Task: estimate the r2SCAN result for Sr2ZnAsN (space group P2_1/m).
Answer: modulus of rigidity (G) 35.5 GPa, E 88.0 GPa, ν 0.24, ρ 4.84 g/cc, bulk modulus under hydrostatic loading 55.4 GPa and universal elastic anisotropy index 0.26

Q: What does r2SCAN give for Ag3Au2Zn3 (space group Pmmm)?
A: The interband contribution to ε2 at 3 eV is 4.4 and the interband contribution to ε2 at 5 eV is 4.2.